{"compound": "hexagonal LaYPd₄Al₂", "space_group": "P-6m2, hexagonal", "method": "GGA-PBEsol", "elastic stiffness c33 [GPa]": 135.8, "elastic stiffness c44 [GPa]": 31.85, "Poisson's ratio from the Hill-averaged bulk and shear moduli": 0.338, "longitudinal sound speed in the polycrystalline material [km s⁻¹]": 4.492, "transverse sound velocity vt of the polycrystalline aggregate [km s⁻¹]": 2.223, "θD from the mean sound velocity [K]": 277.6}
{"compound": "tetragonal CaCu₂SiAs", "space_group": "I4mm, tetragonal", "system": "on the lattice of CaPd2SiAs", "method": "r2SCAN+rVV10", "computed VBM–CBM gap [eV]": 0.00}
{"compound": "Ta5Fe", "space_group": "P4/mmm", "method": "DFT-LDA", "DOS near EF (about ±0.2 eV) [states/eV per atom]": 0.858, "spin polarisation near the Fermi level [%]": 3.83, "maximum local spin moment [μB]": 0.595}
{"compound": "zinc blende MnN", "method": "GGA-PBEsol", "remark": "without LO-TO splitting", "top zone-centre optical mode [cm⁻¹]": 515}
{"compound": "monoclinic K₂HSeI", "space_group": "P2₁/m, monoclinic", "method": "GGA-PBEsol", "formation energy per atom [eV atom⁻¹]": -1.06}
{"compound": "GaAl2N3", "space_group": "I4/mmm", "system": "+1.6% biaxial strain in the (001) plane, other dimensions held", "method": "GGA-PBEsol", "strain energy [meV/atom]": 7.618, "mean in-plane stress (negative in compression) [GPa]": 8.579}
{"compound": "NaGaIn2Cl6", "space_group": "R-3", "method": "r2SCAN meta-GGA", "mass density [g/cc]": 3.419, "mean distance to the closest neighbouring atom [angstrom]": 2.586, "unit cell dimension a [angstrom]": 7.325, "cell length c [angstrom]": 16.78, "⟨d⟩ from the Ga site to its 6 NNs [angstrom]": 2.375}
{"compound": "tetragonal Cs₂ZnF₅", "space_group": "P4/mmm, tetragonal", "system": "+2% biaxial strain in the (001) plane", "method": "r2SCAN+SOC", "computed VBM–CBM gap [eV]": 0.00}
{"compound": "hexagonal CdMoN₂", "space_group": "P6₃mc, hexagonal", "method": "r2SCAN meta-GGA", "V/N [Å^3/atom]": 11.9}
{"compound": "tetragonal AgCuHgGeSe₄", "space_group": "I-4, tetragonal", "method": "GGA-PBEsol", "formation energy per atom [eV atom⁻¹]": -0.20}
{"compound": "Mg2RhAl3", "space_group": "P63/mmc", "method": "r2SCAN+rVV10", "DOS near EF (about ±0.4 eV) [states/eV per atom]": 0.360}
{"compound": "tetragonal YCo₂P₂", "space_group": "I4/mmm, tetragonal", "system": "-2.4% biaxial strain in the (100) plane", "method": "HSE06 hybrid DFT", "computed VBM–CBM gap [eV]": 0.00}